DFT results

Ti3GaB2 (space group R3m) / phonons alone in PBEsol, at 300 K / 300 K mean free path of conduction electrons: 3.0 nm
ZrGe (space group Pnma) / phonons alone in PBEsol, at 300 K / 300 K mean free path of conduction electrons: 18.5 nm
Y3MgN (space group #221) / phonons alone in r²SCAN, at 300 K / 300 K mean free path of conduction electrons: 3.6 nm
NiAl2 (space group #225) / phonons alone in PBEsol, at 300 K / 300 K mean free path of conduction electrons: 14.8 nm
Li4PdH4 (space group #139) / phonons alone in PBEsol, at 300 K / 300 K mean free path of conduction electrons: 28.8 nm
epsilon-Ti2N (space group #136) / phonons alone in PBEsol, at 300 K / 300 K mean free path of conduction electrons: 6.5 nm
ZrNi2Si2 (space group #139) / phonons alone in PBEsol, at 300 K / 300 K mean free path of conduction electrons: 8.7 nm
ZrTiInC (space group #187) / phonons alone in PBEsol, at 300 K / 300 K mean free path of conduction electrons: 15.5 nm
CsCl-type PdBe / phonons alone in PBEsol, at 300 K / 300 K mean free path of conduction electrons: 12.8 nm
TaH (space group #129) / phonons alone in PBEsol, at 300 K / 300 K mean free path of conduction electrons: 15.1 nm
CaRhH3 (space group #221) / phonons alone in PBEsol, at 300 K / 300 K mean free path of conduction electrons: 58.8 nm
InNbS2 (space group P-6m2) / phonons alone in r²SCAN, at 300 K / 300 K mean free path of conduction electrons: 5.4 nm
Th3C2N (space group #164) / phonons alone in PBEsol, at 300 K / 300 K mean free path of conduction electrons: 3.5 nm
Th4PdZn (space group #97) / phonons alone in PBEsol, at 300 K / 300 K mean free path of conduction electrons: 2.3 nm
BaIr2Al9 (space group #191) / phonons alone in PBEsol, at 300 K / 300 K mean free path of conduction electrons: 17.1 nm
AcNiSi3 (space group #107) / phonons alone in PBEsol, at 300 K / 300 K mean free path of conduction electrons: 15.3 nm
NiPtBe2 (space group #225) / phonons alone in PBEsol, at 300 K / 300 K mean free path of conduction electrons: 21.9 nm
NiSbAs (space group #31) / phonons alone in PBEsol, at 300 K / 300 K mean free path of conduction electrons: 10.1 nm
LaBr (space group #194) / phonons alone in PBEsol, at 300 K / 300 K mean free path of conduction electrons: 12.2 nm
NiZn (space group #51) / phonons alone in PBEsol, at 300 K / 300 K mean free path of conduction electrons: 19.6 nm
HfZr2N3 (space group #166) / phonons alone in PBEsol, at 300 K / 300 K mean free path of conduction electrons: 5.1 nm
CaSiH (space group #63) / phonons alone in r²SCAN, at 300 K / 300 K mean free path of conduction electrons: 7.1 nm
rocksalt ScBi / phonons alone in r²SCAN, at 300 K / 300 K mean free path of conduction electrons: 28.9 nm
CsIr2P2 (space group #139) / phonons alone in PBEsol, at 300 K / 300 K mean free path of conduction electrons: 13.0 nm